Computed values

Ca and Si co-doped wurtzite Al$_{0.67}$Sc$_{0.33}$N (4.17% and 4.17% of cation sites, respectively), relaxed lattice parameters and positions (zero stress), one Al$_{28}$Sc$_{16}$Si$_2$Ca$_2$N$_{48}$ SQS, no configurational averaging | DFT-PBEsol (remark: the same calculation in r2SCAN+rVV10 missed its lab check) | piezoelectric coupling coefficient k$_t$^2: 21.3 %
wurtzite GaN with Gd on 16.7% of the cation sites, (0001) film at -3% biaxial strain, one quasi-random Ga40Gd8N48 cell | DFT-PBEsol (remark: not checked against measurements) | piezoelectric coupling coefficient k$_t$^2: 0.7 %
wurtzite AlN with Zn on 25% of the cation sites and Zr on 25% of the cation sites, stress-free, one quasi-random Al24Zn12Zr12N48 cell | DFT-HSE06 (remark: the same calculation in r2SCAN+rVV10 missed its lab check) | piezoelectric coupling coefficient k$_t$^2: 19.2 %
wurtzite AlN with B on 25% of the cation sites, with the dopants filling adjacent basal planes in turn, stress-free, Al36B12N48 cell | DFT-r2SCAN (remark: the same calculation in r2SCAN+rVV10 missed its lab check) | piezoelectric coupling coefficient k$_t$^2: 5.1 %
Ca and Ti co-doped wurtzite GaN (16.7% and 16.7% of cation sites, respectively), relaxed lattice parameters and positions (zero stress), one Ga$_{32}$Ca$_8$Ti$_8$N$_{48}$ SQS, no configurational averaging | DFT-PBEsol (remark: not checked against measurements) | piezoelectric coupling coefficient k$_t$^2: 4.3 %
germanium-doped wurtzite AlN (6.25% of the cation sites) with 2.08% compensating cation vacancies, relaxed lattice parameters and positions (zero stress), one Al$_{44}$Ge$_3$N$_{48}$ SQS, no configurational averaging | DFT-PBEsol (remark: the same calculation in r2SCAN+rVV10 missed its lab check) | piezoelectric coupling coefficient k$_t$^2: 7.8 %
wz-GaN with a cation-site Sc concentration of 16.7%, (0001) film, ε$_{xx}$ = ε$_{yy}$ = -1%, single SQS cell (Ga$_{40}$Sc$_8$N$_{48}$) | r2SCAN+rVV10 (remark: not checked against measurements) | piezoelectric coupling coefficient k$_t$^2: 2.8 %
O-doped wurtzite AlN with O on 6.25% of anion sites and charge-compensating vacancies on 2.08% of cation sites, epitaxial (0001) film, in-plane biaxial strain of +1%, Al$_{47}$N$_{45}$O$_3$ supercell | DFT-r2SCAN (remark: the same calculation in r2SCAN+rVV10 missed its lab check) | piezoelectric coupling coefficient k$_t$^2: 8.5 %
(Mg, Hf)-codoped wurtzite AlN (12.5% and 12.5% of cation sites, respectively) with consecutive basal planes filled in turn by the dopants, Al$_{36}$Mg$_6$Hf$_6$N$_{48}$ supercell, zero stress | DFT-HSE06 (remark: the same calculation in r2SCAN+rVV10 missed its lab check) | piezoelectric coupling coefficient k$_t$^2: 6.1 %
wurtzite AlN doped with In (25% of all cation sites), with the dopants filling adjacent c-planes in sequence, Al$_{36}$In$_{12}$N$_{48}$ supercell, zero stress | DFT-r2SCAN (remark: the same calculation in r2SCAN+rVV10 missed its lab check) | piezoelectric coupling coefficient k$_t$^2: 3.8 %
wz-Ga$_{0.75}$Sc$_{0.25}$N with a cation-site La concentration of 12.5%, relaxed lattice parameters and positions (zero stress), one Ga$_{30}$Sc$_{12}$La$_6$N$_{48}$ SQS, no configurational averaging | r2SCAN+rVV10 (remark: not checked against measurements) | piezoelectric coupling coefficient k$_t$^2: 10.8 %
wz-Al$_{0.83}$Sc$_{0.17}$N with a cation-site In concentration of 12.5%, relaxed lattice parameters and positions (zero stress), one Al$_{34}$Sc$_8$In$_6$N$_{48}$ SQS, no configurational averaging | DFT-PBEsol (remark: the same calculation in r2SCAN+rVV10 missed its lab check) | piezoelectric coupling coefficient k$_t$^2: 10.8 %
zirconium-doped wurtzite GaN (12.5% of the cation sites) with 4.17% compensating cation vacancies, relaxed lattice parameters and positions (zero stress), one Ga$_{40}$Zr$_6$N$_{48}$ SQS, no configurational averaging | DFT-r2SCAN (remark: not checked against measurements) | piezoelectric coupling coefficient k$_t$^2: 5.1 %
silicon-doped wurtzite Al$_{0.75}$Sc$_{0.25}$N (6.25% of the cation sites) with 2.08% compensating cation vacancies, (0001) film, ε$_{xx}$ = ε$_{yy}$ = 0%, single SQS cell (Al$_{32}$Sc$_{12}$Si$_3$N$_{48}$) | DFT (LDA) (remark: the same calculation in r2SCAN+rVV10 missed its lab check) | piezoelectric coupling coefficient k$_t$^2: 19.4 %
wurtzite AlN with Mg on 8.33% of the cation sites and Hf on 8.33% of the cation sites, (0001) film at -2% biaxial strain, one quasi-random Al40Mg4Hf4N48 cell | DFT (LDA) (remark: the same calculation in r2SCAN+rVV10 missed its lab check) | piezoelectric coupling coefficient k$_t$^2: 7.4 %
wz-Al$_{0.67}$Sc$_{0.33}$N with a cation-site B concentration of 16.7%, relaxed lattice parameters and positions (zero stress), one Al$_{24}$Sc$_{16}$B$_8$N$_{48}$ SQS, no configurational averaging | DFT-HSE06 (remark: the same calculation in r2SCAN+rVV10 missed its lab check) | piezoelectric coupling coefficient k$_t$^2: 17.4 %
wz-BeO with a cation-site Mg concentration of 50%, relaxed lattice parameters and positions (zero stress), one Be$_{24}$Mg$_{24}$O$_{48}$ SQS, no configurational averaging | DFT-HSE06 (remark: not checked against measurements) | piezoelectric coupling coefficient k$_t$^2: 22.6 %
wz-GaN with a cation-site La concentration of 8.33%, (0001) film, ε$_{xx}$ = ε$_{yy}$ = +1%, single SQS cell (Ga$_{44}$La$_4$N$_{48}$) | DFT (LDA) (remark: not checked against measurements) | piezoelectric coupling coefficient k$_t$^2: 3.2 %
wz-Al$_{0.75}$Sc$_{0.25}$N with a cation-site La concentration of 16.7%, (0001) film, ε$_{xx}$ = ε$_{yy}$ = +3%, single SQS cell (Al$_{28}$Sc$_{12}$La$_8$N$_{48}$) | DFT-r2SCAN (remark: the same calculation in r2SCAN+rVV10 missed its lab check) | piezoelectric coupling coefficient k$_t$^2: 18.4 %
Li and Ta co-doped wurtzite AlN (8.33% and 8.33% of cation sites, respectively), relaxed lattice parameters and positions (zero stress), one Al$_{40}$Li$_4$Ta$_4$N$_{48}$ SQS, no configurational averaging | DFT (LDA) (remark: the same calculation in r2SCAN+rVV10 missed its lab check) | piezoelectric coupling coefficient k$_t$^2: 18.8 %
wz-GaN with a cation-site Y concentration of 4.17%, relaxed lattice parameters and positions (zero stress), one Ga$_{46}$Y$_2$N$_{48}$ SQS, no configurational averaging | DFT (LDA) (remark: not checked against measurements) | piezoelectric coupling coefficient k$_t$^2: 2.4 %
wz-AlN with a cation-site Er concentration of 25%, relaxed lattice parameters and positions (zero stress), one Al$_{36}$Er$_{12}$N$_{48}$ SQS, no configurational averaging | DFT (LDA) (remark: the same calculation in r2SCAN+rVV10 missed its lab check) | piezoelectric coupling coefficient k$_t$^2: 13.9 %
Li and V co-doped wurtzite AlN (4.17% and 4.17% of cation sites, respectively), relaxed lattice parameters and positions (zero stress), one Al$_{44}$Li$_2$V$_2$N$_{48}$ SQS, no configurational averaging | DFT-r2SCAN (remark: the same calculation in r2SCAN+rVV10 missed its lab check) | piezoelectric coupling coefficient k$_t$^2: 7.1 %
Mg and Zr co-doped wurtzite AlN (8.33% and 8.33% of cation sites, respectively), (0001) film, ε$_{xx}$ = ε$_{yy}$ = -2%, single SQS cell (Al$_{40}$Mg$_4$Zr$_4$N$_{48}$) | r2SCAN+rVV10 (remark: this method missed its lab check) | piezoelectric coupling coefficient k$_t$^2: 6.2 %
wz-AlN with a cation-site In concentration of 50%, relaxed lattice parameters and positions (zero stress), one Al$_{24}$In$_{24}$N$_{48}$ SQS, no configurational averaging | DFT-PBEsol (remark: the same calculation in r2SCAN+rVV10 missed its lab check) | piezoelectric coupling coefficient k$_t$^2: 5.1 %
Li and Ta co-doped wurtzite GaN (8.33% and 8.33% of cation sites, respectively), relaxed lattice parameters and positions (zero stress), one Ga$_{40}$Li$_4$Ta$_4$N$_{48}$ SQS, no configurational averaging | DFT-r2SCAN (remark: not checked against measurements) | piezoelectric coupling coefficient k$_t$^2: 1.5 %
wz-Ga$_{0.75}$Sc$_{0.25}$N with a cation-site Gd concentration of 12.5%, relaxed lattice parameters and positions (zero stress), one Ga$_{30}$Sc$_{12}$Gd$_6$N$_{48}$ SQS, no configurational averaging | DFT (LDA) (remark: not checked against measurements) | piezoelectric coupling coefficient k$_t$^2: 15.7 %
Ca and Hf co-doped wurtzite AlN (8.33% and 8.33% of cation sites, respectively), (0001) film, ε$_{xx}$ = ε$_{yy}$ = -2%, single SQS cell (Al$_{40}$Ca$_4$Hf$_4$N$_{48}$) | r2SCAN+rVV10 (remark: this method missed its lab check) | piezoelectric coupling coefficient k$_t$^2: 4.9 %
wz-GaN with a cation-site Lu concentration of 8.33%, relaxed lattice parameters and positions (zero stress), one Ga$_{44}$Lu$_4$N$_{48}$ SQS, no configurational averaging | r2SCAN+rVV10 (remark: not checked against measurements) | piezoelectric coupling coefficient k$_t$^2: 3.1 %
wurtzite AlN with In on 16.7% of the cation sites, with the dopants filling whole columns along c, stress-free, Al40In8N48 cell | DFT-PBEsol (remark: the same calculation in r2SCAN+rVV10 missed its lab check) | piezoelectric coupling coefficient k$_t$^2: 6.3 %
wurtzite ZnO with Li on 4.17% of the cation sites and In on 4.17% of the cation sites, stress-free, one quasi-random Zn44Li2In2O48 cell | r2SCAN+rVV10 (remark: not checked against measurements) | piezoelectric coupling coefficient k$_t$^2: 10.2 %
Mg and Zr co-doped wurtzite GaN (8.33% and 8.33% of cation sites, respectively), relaxed lattice parameters and positions (zero stress), one Ga$_{40}$Mg$_4$Zr$_4$N$_{48}$ SQS, no configurational averaging | r2SCAN+rVV10 (remark: not checked against measurements) | piezoelectric coupling coefficient k$_t$^2: 4.3 %